Computed values

## cristobalite-type boron arsenate (space group I-4), temperature: 300, mass of: As, mass: 11.0
Boltzmann equation in r2SCAN, with As's mass set to 11 results
average lattice thermal conductivity at 300 K (BTE, r2SCAN) with the atomic mass of one element changed: 39.88 W/(m·K)
largest eigenvalue of κ_lat (r2SCAN, phonon BTE, T = 300 K, one element's mass altered): 41.30 W/(m·K)
r2SCAN BTE phonon thermal conductivity κ_ph in the direction of poorest heat conduction at 300 K, with one element assigned a different mass: 37.04 W/(m·K)
κ_L,max/κ_L,min at 300 K (r²SCAN, BTE, mass of one element modified): 1.11
isotopically pure average lattice thermal conductivity at 300 K (r2SCAN, BTE, one element's mass changed): 40.11 W/(m·K)
r²SCAN BTE mode-averaged phonon linewidth normalized by frequency at 300 K with mass substitution on one element: 0.68 %

## zinc-blende aluminum arsenide, temperature: 300, mass of: As, mass: 31.0
Boltzmann equation in r2SCAN, with As's mass set to 31 results
average lattice thermal conductivity at 300 K (BTE, r2SCAN) with the atomic mass of one element changed: 90.53 W/(m·K)
largest eigenvalue of κ_lat (r2SCAN, phonon BTE, T = 300 K, one element's mass altered): 90.53 W/(m·K)
r2SCAN BTE phonon thermal conductivity κ_ph in the direction of poorest heat conduction at 300 K, with one element assigned a different mass: 90.53 W/(m·K)
κ_L,max/κ_L,min at 300 K (r²SCAN, BTE, mass of one element modified): 1.00
isotopically pure average lattice thermal conductivity at 300 K (r2SCAN, BTE, one element's mass changed): 90.53 W/(m·K)
r²SCAN BTE mode-averaged phonon linewidth normalized by frequency at 300 K with mass substitution on one element: 0.30 %